{"compound": "In2GaBP3Sb", "space_group": "Amm2", "method": "LDA (VWN)", "remark": "doubtful: it includes the strain energy of another functional's geometry", "energy of mixing from In3BP3Sb and Ga3BP3Sb in the Amm2 structure [meV/atom]": 28.13}